Simulation summary

HSE06 on r²SCAN geometries gives a Zn atom (bonded to 3 O; to 4 O without the defect; 2.45 Å from the defect) at an O vacancy (charge 0; the missing O was bonded to 2 Ga and 3 Zn; nearest metals Zn at 1.7 Å, Ga at 1.7 Å, Ga at 2.3 Å, Zn at 2.4 Å and Zn at 2.5 Å) in amorphous InGaZnO4 of low density (5.53 g/cm³) (remark: such values missed their lab check; a learned potential made the glass) a ⁶⁷Zn quadrupole coupling constant (C_Q) of -51.9 MHz.